Within r²SCAN, Ga$_{2}$MgSc (P4/mmm) is found to have an Im ε$_{inter}$ at ħω = 3 eV of 12 and an Im ε$_{inter}$ at ħω = 5 eV of 11.

AuNb$_{5}$Ta$_{6}$ (Immm) was studied in r²SCAN, where its Im ε$_{inter}$ at ħω = 0.5 eV equals 141, its Im ε$_{inter}$ at ħω = 0.75 eV equals 82, its Im ε$_{inter}$ at ħω = 1 eV equals 57, its Im ε$_{inter}$ at ħω = 1.25 eV equals 46, its Im ε$_{inter}$ at ħω = 1.5 eV equals 34 and its Im ε$_{inter}$ at ħω = 2 eV equals 21.

Within r²SCAN, SnLa$_{6}$Sb (P4/mmm) is found to have an Im ε$_{inter}$ at ħω = 3 eV of 13 and an Im ε$_{inter}$ at ħω = 5 eV of 7.6.

Within r²SCAN, SrYCu2 (Amm2) is found to have an Im ε$_{inter}$ at ħω = 0.5 eV of 62, an Im ε$_{inter}$ at ħω = 0.75 eV of 78, an Im ε$_{inter}$ at ħω = 1 eV of 37, an Im ε$_{inter}$ at ħω = 1.25 eV of 23, an Im ε$_{inter}$ at ħω = 1.5 eV of 21 and an Im ε$_{inter}$ at ħω = 2 eV of 8.5.

Within r2SCAN+rVV10, La$_{2}$CaO$_{2}$ (I4/mmm) is found to have an Im ε$_{inter}$ at ħω = 0.5 eV of 17, an Im ε$_{inter}$ at ħω = 0.75 eV of 19, an Im ε$_{inter}$ at ħω = 1 eV of 10, an Im ε$_{inter}$ at ħω = 1.25 eV of 7.4, an Im ε$_{inter}$ at ħω = 1.5 eV of 4.7 and an Im ε$_{inter}$ at ħω = 2 eV of 3.1.

Cu$_{4}$MgLa$_{5}$ (P4/mmm) was studied in r²SCAN, where its Im ε$_{inter}$ at ħω = 0.5 eV equals 50, its Im ε$_{inter}$ at ħω = 0.75 eV equals 31, its Im ε$_{inter}$ at ħω = 1 eV equals 23, its Im ε$_{inter}$ at ħω = 1.25 eV equals 21, its Im ε$_{inter}$ at ħω = 1.5 eV equals 19 and its Im ε$_{inter}$ at ħω = 2 eV equals 15.

Within r²SCAN, Ga$_{4}$PdSr (Cmcm) is found to have an Im ε$_{inter}$ at ħω = 3 eV of 9.5 and an Im ε$_{inter}$ at ħω = 5 eV of 5.0.

Ga$_{12}$FeY$_{4}$ (Im$\bar{3}$m) was studied in r²SCAN, where its Im ε$_{inter}$ at ħω = 3 eV equals 17 and its Im ε$_{inter}$ at ħω = 5 eV equals 7.5.

Within r²SCAN, BaCaMg2Ge2 (P-3m1) is found to have an Im ε$_{inter}$ at ħω = 3 eV of 16 and an Im ε$_{inter}$ at ħω = 5 eV of 6.2.

Ba2GaBi4 (I4/mmm) was studied in r2SCAN+rVV10, where its Im ε$_{inter}$ at ħω = 3 eV equals 5.7 and its Im ε$_{inter}$ at ħω = 5 eV equals 4.6.

Within r²SCAN, ScNi4B4 (P42/nmc) is found to have an Im ε$_{inter}$ at ħω = 0.5 eV of 58, an Im ε$_{inter}$ at ħω = 0.75 eV of 39, an Im ε$_{inter}$ at ħω = 1 eV of 39, an Im ε$_{inter}$ at ħω = 1.25 eV of 30, an Im ε$_{inter}$ at ħω = 1.5 eV of 20 and an Im ε$_{inter}$ at ħω = 2 eV of 23.

Zn$_{3}$Ni$_{2}$Ca$_{4}$ (C2/m) was studied in r²SCAN, where its Im ε$_{inter}$ at ħω = 0.5 eV equals 73, its Im ε$_{inter}$ at ħω = 0.75 eV equals 55, its Im ε$_{inter}$ at ħω = 1 eV equals 33, its Im ε$_{inter}$ at ħω = 1.25 eV equals 23, its Im ε$_{inter}$ at ħω = 1.5 eV equals 16 and its Im ε$_{inter}$ at ħω = 2 eV equals 10.

PtCaP (P$\bar{6}$m2) was studied in r²SCAN, where its Im ε$_{inter}$ at ħω = 3 eV equals 4.4 and its Im ε$_{inter}$ at ħω = 5 eV equals 6.8.

ordered Li$_{2}$AuIn$_{0.5}$Al$_{0.5}$ (P$\bar{4}$m2) was studied in r²SCAN, where its Im ε$_{inter}$ at ħω = 0.5 eV equals 35, its Im ε$_{inter}$ at ħω = 0.75 eV equals 39, its Im ε$_{inter}$ at ħω = 1 eV equals 25, its Im ε$_{inter}$ at ħω = 1.25 eV equals 11, its Im ε$_{inter}$ at ħω = 1.5 eV equals 6.1 and its Im ε$_{inter}$ at ħω = 2 eV equals 2.5.

Rb$_{2}$NaC$_{2}$O$_{6}$ (R$\bar{3}$m) was studied in r²SCAN, where its Im ε$_{inter}$ at ħω = 3 eV equals 0.00 and its Im ε$_{inter}$ at ħω = 5 eV equals 0.00.

Within r²SCAN, Cr$_{4}$GaZnS$_{8}$ (F$\bar{4}$3m) is found to have an Im ε$_{inter}$ at ħω = 3 eV of 6.1 and an Im ε$_{inter}$ at ħω = 5 eV of 9.2.